Simulation summary

## trigonal KBe2H5 in No. 150
a learned potential, harmonic, on a structure that the potential relaxed and DFT didn't results
frequency of the softest zone-centre optic mode with a machine-learning interatomic potential (negative when imaginary): 63 cm⁻¹
MLIP highest zone-center phonon frequency without the non-analytical correction: 1991 cm⁻¹
phonon ω_min over cell-doubling q (ML potential, < 0 if imaginary): -47 cm⁻¹
imaginary soft-mode frequency from an ML potential (most negative value, 0 if none): -54 cm⁻¹
upper limit of the phonon spectrum predicted by an ML potential: 2058 cm⁻¹